## Se (P3_121), -0.75% (0001) biaxial strain
DFT-LDA results
calculated E_gap: 0.28 eV
observed: unstrained Se (P3121): band gap = 1.8 eV (298 K)

## BiGeMgP (R3m)
DFT (PBE) results
calculated E_gap: 0.00 eV

## Te (P3_121)
r2SCAN meta-GGA results
calculated E_gap: 0.48 eV
observed: band gap = 0.34 eV (hexagonal)

## AgCl6Cs2Y (Fm-3m), +2% (001) biaxial strain
DFT-LDA results
calculated E_gap: 3.38 eV

## Cl6CsPtRb (F-43m)
GW (G0W0 from PBE) results
calculated E_gap: 4.26 eV

## Se4TaV (Cmmm)
optB88-vdW results
calculated E_gap: 0.00 eV

## AlGaInO6Sc (R3), uniaxial strain ε = -0.75% along [0001]
SCAN results
calculated E_gap: 3.99 eV

## HfSnTe4, two-dimensional structure
revPBE results
calculated E_gap: 0.00 eV